Calculated properties

crystal, functional, remark, result
pseudomorphic Ni on Cu(111), rev-vdW-DF2, the same calculation in r2SCAN+rVV10 missed its lab check on wetting, "energy per atom to add monolayer 1 from the unstrained bulk metal (negative if it wets) 0.26 eV; energy per atom to add monolayer 2 from the unstrained bulk metal 0.05 eV; energy per atom to add monolayer 3 from the unstrained bulk metal 0.01 eV; change in surface energy from the first monolayer, against the bulk metal 0.74 J/m²; energy per atom to bury the first monolayer under the substrate's top layer -0.21 eV"
coherent epitaxial Al layer on clean c-TaN(100), PBEsol, "the same calculation in r2SCAN+rVV10 missed its lab check on wetting; depends on the slab's thickness, as the crystal is unstable; a soft, vacancy-free slab, unlike the real crystal; the slab's layers can slide, which moves energies by 0.2 eV", "energy per atom to add monolayer 1 from the unstrained bulk metal (negative if it wets) 0.08 eV; change in surface energy from the first monolayer, against the bulk metal 0.13 J/m²; binding energy per atom of the first monolayer against free atoms (positive if bound) 3.73 eV"
pseudomorphic Ti on Ag(111), RPBE, the same calculation in r2SCAN+rVV10 missed its lab check on wetting, "energy per atom to add monolayer 1 from the unstrained bulk metal (negative if it wets) 0.82 eV; energy per atom to add monolayer 2 from the unstrained bulk metal -0.26 eV; energy per atom to add monolayer 3 from the unstrained bulk metal 0.11 eV; change in surface energy from the first monolayer, against the bulk metal 1.70 J/m²; binding energy per atom of the first monolayer against free atoms (positive if bound) 4.00 eV; energy per atom to bury the first monolayer under the substrate's top layer -0.62 eV"
pseudomorphic Cu/Au(100), rev-vdW-DF2, the same calculation in r2SCAN+rVV10 missed its lab check on wetting, "energy per atom to add monolayer 1 from the unstrained bulk metal (negative if it wets) 0.28 eV; energy per atom to add monolayer 2 from the unstrained bulk metal 0.06 eV; energy per atom to add monolayer 3 from the unstrained bulk metal 0.05 eV; change in surface energy from the first monolayer, against the bulk metal 0.52 J/m²; binding energy per atom of the first monolayer against free atoms (positive if bound) 3.32 eV; energy per atom to bury the first monolayer under the substrate's top layer -0.47 eV"
pseudomorphic Cu/Pd(100), rev-vdW-DF2, the same calculation in r2SCAN+rVV10 missed its lab check on wetting, "energy per atom to add monolayer 1 from the unstrained bulk metal (negative if it wets) -0.19 eV; energy per atom to add monolayer 2 from the unstrained bulk metal -0.01 eV; change in surface energy from the first monolayer, against the bulk metal -0.39 J/m²; binding energy per atom of the first monolayer against free atoms (positive if bound) 3.79 eV; energy per atom to bury the first monolayer under the substrate's top layer -0.06 eV"
pseudomorphic Rh/Ni(100), r2SCAN+rVV10, this method missed its lab check on wetting, "energy per atom to add monolayer 1 from the unstrained bulk metal (negative if it wets) 0.21 eV; energy per atom to add monolayer 2 from the unstrained bulk metal 0.50 eV; energy per atom to add monolayer 3 from the unstrained bulk metal 0.36 eV; change in surface energy from the first monolayer, against the bulk metal 0.55 J/m²; binding energy per atom of the first monolayer against free atoms (positive if bound) 5.58 eV; energy per atom to bury the first monolayer under the substrate's top layer 0.17 eV"
pseudomorphic V/W(110), PBEsol, the same calculation in r2SCAN+rVV10 missed its lab check on wetting, "energy per atom to add monolayer 1 from the unstrained bulk metal (negative if it wets) -0.32 eV; energy per atom to add monolayer 2 from the unstrained bulk metal -0.09 eV; energy per atom to add monolayer 3 from the unstrained bulk metal 0.00 eV; change in surface energy from the first monolayer, against the bulk metal -0.72 J/m²; energy per atom to bury the first monolayer under the substrate's top layer 0.03 eV"
pseudomorphic Au on Nb(100), rev-vdW-DF2, the same calculation in r2SCAN+rVV10 missed its lab check on wetting, "energy per atom to add monolayer 1 from the unstrained bulk metal (negative if it wets) -1.07 eV; energy per atom to add monolayer 2 from the unstrained bulk metal -0.17 eV; energy per atom to add monolayer 3 from the unstrained bulk metal 0.10 eV; change in surface energy from the first monolayer, against the bulk metal -1.59 J/m²; binding energy per atom of the first monolayer against free atoms (positive if bound) 4.44 eV; energy per atom to bury the first monolayer under the substrate's top layer 1.53 eV"
pseudomorphic Re/Ta(100), RPBE, the same calculation in r2SCAN+rVV10 missed its lab check on wetting, "energy per atom to add monolayer 1 from the unstrained bulk metal (negative if it wets) 0.15 eV; energy per atom to add monolayer 2 from the unstrained bulk metal 0.36 eV; energy per atom to add monolayer 3 from the unstrained bulk metal 0.15 eV; change in surface energy from the first monolayer, against the bulk metal 0.22 J/m²; binding energy per atom of the first monolayer against free atoms (positive if bound) 6.89 eV; energy per atom to bury the first monolayer under the substrate's top layer -0.61 eV"
pseudomorphic Ir/Ta(110), RPBE, the same calculation in r2SCAN+rVV10 missed its lab check on wetting, "energy per atom to add monolayer 1 from the unstrained bulk metal (negative if it wets) -0.62 eV; energy per atom to add monolayer 2 from the unstrained bulk metal 0.78 eV; energy per atom to add monolayer 3 from the unstrained bulk metal 0.32 eV; change in surface energy from the first monolayer, against the bulk metal -1.25 J/m²; binding energy per atom of the first monolayer against free atoms (positive if bound) 7.15 eV; energy per atom to bury the first monolayer under the substrate's top layer 0.14 eV"
pseudomorphic Co on Cu(100), rev-vdW-DF2, the same calculation in r2SCAN+rVV10 missed its lab check on wetting, "energy per atom to add monolayer 1 from the unstrained bulk metal (negative if it wets) 0.73 eV; energy per atom to add monolayer 2 from the unstrained bulk metal -0.09 eV; energy per atom to add monolayer 3 from the unstrained bulk metal 0.10 eV; change in surface energy from the first monolayer, against the bulk metal 1.79 J/m²; binding energy per atom of the first monolayer against free atoms (positive if bound) 4.44 eV; energy per atom to bury the first monolayer under the substrate's top layer -0.31 eV"
pseudomorphic Rh on Al(100), rev-vdW-DF2, the same calculation in r2SCAN+rVV10 missed its lab check on wetting, "energy per atom to add monolayer 1 from the unstrained bulk metal (negative if it wets) -0.51 eV; energy per atom to add monolayer 2 from the unstrained bulk metal 0.60 eV; energy per atom to add monolayer 3 from the unstrained bulk metal -0.03 eV; change in surface energy from the first monolayer, against the bulk metal -1.00 J/m²; binding energy per atom of the first monolayer against free atoms (positive if bound) 6.62 eV; energy per atom to bury the first monolayer under the substrate's top layer -1.28 eV"
pseudomorphic Fe overlayer on clean ZrN(100), r2SCAN+rVV10, this method missed its lab check on wetting, "energy per atom to add monolayer 1 from the unstrained bulk metal (negative if it wets) 1.25 eV; energy per atom to add monolayer 2 from the unstrained bulk metal -0.40 eV; energy per atom to add monolayer 3 from the unstrained bulk metal 0.28 eV; change in surface energy from the first monolayer, against the bulk metal 1.91 J/m²; binding energy per atom of the first monolayer against free atoms (positive if bound) 3.64 eV"
pseudomorphic Ru/Pd(100), rev-vdW-DF2, the same calculation in r2SCAN+rVV10 missed its lab check on wetting, "energy per atom to add monolayer 1 from the unstrained bulk metal (negative if it wets) 1.13 eV; energy per atom to add monolayer 2 from the unstrained bulk metal -0.25 eV; energy per atom to add monolayer 3 from the unstrained bulk metal 0.38 eV; change in surface energy from the first monolayer, against the bulk metal 2.35 J/m²; binding energy per atom of the first monolayer against free atoms (positive if bound) 6.03 eV; energy per atom to bury the first monolayer under the substrate's top layer -0.79 eV"
pseudomorphic Rh/Nb(110), r2SCAN+rVV10, this method missed its lab check on wetting, "energy per atom to add monolayer 1 from the unstrained bulk metal (negative if it wets) -0.52 eV; energy per atom to add monolayer 2 from the unstrained bulk metal 0.66 eV; energy per atom to add monolayer 3 from the unstrained bulk metal 0.26 eV; change in surface energy from the first monolayer, against the bulk metal -1.08 J/m²; binding energy per atom of the first monolayer against free atoms (positive if bound) 6.31 eV; energy per atom to bury the first monolayer under the substrate's top layer 0.17 eV"
pseudomorphic Zn on Au(100), RPBE, the same calculation in r2SCAN+rVV10 missed its lab check on wetting, "energy per atom to add monolayer 1 from the unstrained bulk metal (negative if it wets) -0.09 eV; energy per atom to add monolayer 2 from the unstrained bulk metal -0.04 eV; energy per atom to add monolayer 3 from the unstrained bulk metal 0.02 eV; change in surface energy from the first monolayer, against the bulk metal -0.17 J/m²; binding energy per atom of the first monolayer against free atoms (positive if bound) 0.83 eV; energy per atom to bury the first monolayer under the substrate's top layer -0.49 eV"